DFT results

r²SCAN predicts that ordered Sr0.25Ca0.75O (space group Pm-3m, No. 221) has a magnetic moment of 0.00 μB per atom. r²SCAN predicts that Li2MgO2 (space group P-3m1) has a magnetic moment of 0.00 μB per atom.